First-principles data

DFT-PBEsol run on TiW6Re3 (P4/mmm), wavelength: 633, thickness: 10 finished: CIELAB b* = -2, C* (CIE L*C*h) = 4, solar-weighted absorptance of a planar surface = 35 %, daylight transmittance at a film thickness of 10 nm = 20 %, hyperbolic window width ΔE = 0.00 eV, polarization contrast in reflectance at 633 nm = 3 points
DFT-r2SCAN run on Cu22OTe16 (Cm), wavelength: 633, thickness: 10 finished: CIELAB b* = -12, C* (CIE L*C*h) = 13, solar-weighted absorptance of a planar surface = 55 %, daylight transmittance at a film thickness of 10 nm = 62 %, hyperbolic window width ΔE = 0.00 eV, polarization contrast in reflectance at 633 nm = 9 points